{"compound": "cubic Zn3O4", "space_group": "Fd-3m", "method": "DFT (LDA)", "N(E) within ~0.4 eV of E_F [states/eV per atom]": 0.807}
{"compound": "monoclinic V2SSeTe2", "space_group": "Cm", "method": "DFT (LDA)", "N(E) within ~0.4 eV of E_F [states/eV per atom]": 0.713, "degree of spin polarisation around E_F [%]": -13.67, "maximum spin magnetic moment on a single atom [μ_B]": 0.706}
{"compound": "trigonal ZrW5N6", "space_group": "P-31m", "method": "DFT-PBEsol", "N(E) within ~0.4 eV of E_F [states/eV per atom]": 0.435}
{"compound": "orthorhombic Ti2TaVS8", "space_group": "Cmm2", "method": "DFT-r2SCAN", "N(E) within ~0.4 eV of E_F [states/eV per atom]": 0.368, "degree of spin polarisation around E_F [%]": 66.22, "maximum spin magnetic moment on a single atom [μ_B]": 1.409}
{"compound": "monoclinic Si4GeC2Sn", "space_group": "Pm", "system": "Pm chemical order, 71% hetero-pairs", "method": "DFT-PBEsol", "N(E) within ~0.4 eV of E_F [states/eV per atom]": 0.215}
{"compound": "Hf4Mo2CN5", "space_group": "P-3m1", "method": "PW91", "N(E) within ~0.4 eV of E_F [states/eV per atom]": 0.411}
{"compound": "hexagonal SbB5N6", "space_group": "P-6m2", "method": "optB88-vdW", "N(E) within ~0.4 eV of E_F [states/eV per atom]": 0.143}
{"compound": "Au9HgSn2", "space_group": "C2", "system": "+3% biaxial strain in the (001) plane", "method": "DFT-r2SCAN", "N(E) within ~0.4 eV of E_F [states/eV per atom]": 0.284, "elastic strain energy [meV atom⁻¹]": 6.266, "average in-plane stress (σ_xx + σ_yy)/2 (tensile > 0) [GPa]": 1.387}
{"compound": "monoclinic Au9InSn2", "space_group": "P2", "system": "(001) in-plane biaxial strain of +3.6%, no out-of-plane cell relaxation", "method": "DFT-PBEsol", "N(E) within ~0.4 eV of E_F [states/eV per atom]": 0.329, "average in-plane stress (σ_xx + σ_yy)/2 (tensile > 0) [GPa]": 7.589}
{"compound": "HfZrRe2Si2", "space_group": "Amm2", "system": "-1.5% uniaxial strain along [100]", "method": "DFT-PBEsol", "N(E) within ~0.4 eV of E_F [states/eV per atom]": 0.254}
{"compound": "orthorhombic W2MoS9", "space_group": "Cmmm", "system": "2 GPa", "method": "DFT-r2SCAN", "N(E) within ~0.4 eV of E_F [states/eV per atom]": 0.545}
{"compound": "monoclinic Ru2PS2Br", "space_group": "P2_1", "system": "(001) biaxial strain, ε = +2.25%", "method": "DFT-PBEsol", "remark": "doubtful: the average over energy may be far from the value at the Fermi level itself, and can even change the other way", "N(E) within ~0.4 eV of E_F [states/eV per atom]": 0.234}